Calculated properties

compound; space group; functional; result
Ga2Al4Sb5As; Cm, No. 8; r²SCAN; volume 28.2 Å³ per atom
TiIrCoRu; F-43m, No. 216; DFT-LDA; "density of states within about 0.2 eV of the Fermi energy 2.127 states/eV per atom; average Fermi velocity 1.532 10⁵ m/s; degree of spin polarisation around EF -30.33 %; maximum atom-resolved spin moment 1.150 Bohr magnetons"
Fe2AgIn3; P4/mmm, No. 123; GGA-PBEsol; "mass density 9.338 g/cm^3; average nearest-neighbor distance ⟨dNN⟩ 2.757 Å; length of lattice vector a 3.081 Å; unit cell dimension c 10.57 Å; mean radius of the first coordination shell around the indium site 2.832 Å"
LiPtSn; F-43m, No. 216; r²SCAN; "mass density 9.119 g/cm^3; average nearest-neighbor distance ⟨dNN⟩ 2.667 Å; length of lattice vector a 6.159 Å; average Li-site bond length (4 nearest neighbors) 2.667 Å"